Calculations on the (010) surface of La6CoHg2 (Amm2) (no spin) with r2SCAN yield an electron work function of 3.0 eV.

Calculations on Fe6 Ga6 Zr1 (Immm) with r2SCAN yield a formation energy of -0.3 eV/atom.